DFT results

When layered MoLiO2 (No. 166) is calculated with hybrid DFT (HSE06), the formation energy is -1.83 eV atom⁻¹.
We ran r²SCAN+rVV10 on Ru3UC (No. 221) and found that its formation energy is -0.16 eV atom⁻¹.
When CdNa2Se2 (No. 10) is calculated with r²SCAN+rVV10, the formation energy is -1.07 eV atom⁻¹.
When Ti2CuRb2F12 (No. 2) is calculated with r²SCAN+U, the formation energy is -3.24 eV atom⁻¹.